First-principles data

Zr₃SeTe₅ (P3m1, trigonal), under biaxial strain of -0.8% in the (0001) plane; rVV10; min. optical phonon freq. at Γ (imag. as negative) 20.84 cm⁻¹
InVO2 (R-3m), +4.5% shear strain between [0001] and [1-100]; DFT-r2SCAN; min. optical phonon freq. at Γ (imag. as negative) 60.15 cm⁻¹
intermetallic Sc₃IrRh₂Ga₃ (P6̄2m, hexagonal); PET-OMAD-S (machine-learned potential); min. optical phonon freq. at Γ (imag. as negative) 91.38 cm⁻¹
intermetallic TiRhCuGa (F4̄3m, cubic), under biaxial strain of -2.4% in the (111) plane; DFT-r2SCAN; min. optical phonon freq. at Γ (imag. as negative) 111.5 cm⁻¹
zirconium molybdenum carbide (Zr₂MoC) (P6̄m2, hexagonal); DFT-PBEsol; min. optical phonon freq. at Γ (imag. as negative) -48.39 cm⁻¹
ordered Sn₀.₅Ge₂.₅C (Cmm2, orthorhombic); DFT-r2SCAN; min. optical phonon freq. at Γ (imag. as negative) 87.79 cm⁻¹
SrCO₃ (R3m, rhombohedral); SevenNet-0 (machine-learned potential); min. optical phonon freq. at Γ (imag. as negative) 92.52 cm⁻¹
CsHgInF6 (P312); DFT-PBEsol; min. optical phonon freq. at Γ (imag. as negative) 49.18 cm⁻¹; average high-frequency dielectric constant 2.264; static refractive index n(0) averaged over directions 1.505; ne − no -0.088